Calculated properties

TiB₂ (P6/mmm, No. 191), AlB₂-type phase, under pure shear stress on (0001) along [1-100] by r2SCAN → d(Ti–B) of the most stretched bond at shear strain γ = 17.5% 2.633 Å, d(Ti–B) of the most stretched bond at shear strain γ = 21% 2.692 Å, d(Ti–B) of the most stretched bond at shear strain γ = 24.5% 2.753 Å, d(Ti–B) of the most stretched bond at shear strain γ = 28% 2.812 Å, d(Ti–B) of the most stretched bond at shear strain γ = 31.5% 2.865 Å, d(Ti–B) of the most stretched bond at shear strain γ = 35% 2.918 Å